Computed values

compound & space group & functional & remark & calculated band gap [eV] \\
\hline
Mo$_3$HfSe$_2$Te$_6$ & P3m1 & HSE06 & - & 0.0 \\
GaPt$_2$Fe$_2$ & C2/m & SCAN+rVV10 & doubtful: it relaxed to a cell whose proportions differ from the given one's by over 8% & 0.0 \\